DFT results

r2SCAN + a Boltzmann size-effect model gives Pd3In (space group Pm-3m) ((111) top surface, current in that plane and perpendicular to [10-1], single crystal with fully diffuse surfaces) (remark: not checked against measurements; its bulk resistivity comes from a calculation that missed its lab check) a ρ(295 K) of a square wire, w = h = 5 nm of 30.0 micro-ohm cm, a ρ(295 K) of a square wire, w = h = 10 nm of 20.4 micro-ohm cm and a ρ(295 K) of a square wire, w = h = 20 nm of 15.3 micro-ohm cm.

LC-ωPBE-D3(BJ)/SMD//B3LYP-D4 predicts that the aqueous-phase reaction between CH3C(O)OOH and SiH(SiH3)2(OSiH3) forming CH3COOH and Si(OH)(SiH3)2(OSiH3) (undissociated species, c = 1 mol/L, pure H2O as implicit solvent only) (remark: checked against only a few measurements) has a change in Gibbs energy on reaction at 25 °C of -435.4 kJ mol⁻¹.

RPBE on r2SCAN+rVV10 geometries predicts that (0001)-oriented wurtzite AlN between shorted (110)-oriented aluminum electrodes (monodomain ferroelectric 8 cation layers thick, fcc Al constrained to its in-plane lattice, abrupt interfaces) (remark: the same calculation in HSE06 missed its lab check) has an electron injection barrier at the electrode from which the polarization points away of 2.08 eV, an n-type Schottky barrier with polarisation pointing towards the interface of 2.12 eV, a p-type SBH (polarization away from the interface) of 2.26 eV and a hole Schottky barrier height with polarization pointing toward the interface of 2.22 eV.

r2SCAN+rVV10//rev-vdW-DF2 predicts that CHC* → C2* + H* on Hf/N-terminated HfN(100) (remark: the same calculation in rev-vdW-DF2 missed its lab check; the program warned about an electronic state) has an activation energy (Ea) relative to the adsorbed reactant state of 1.51 eV.